Computed values

Task: estimate the rev-vdW-DF2 result for adsorbed MoCl5 on Mo(110) with preadsorbed Zn at 14.3 atoms/nm² (1.12 nm² cell).
Answer: shortest Mo-Zn distance (adsorbate Mo, surface Zn) 2.93 Å, shortest Cl-Zn distance (adsorbate Cl, surface Zn) 2.36 Å and largest Mo-Cl bond length inside the adsorbate 2.46 Å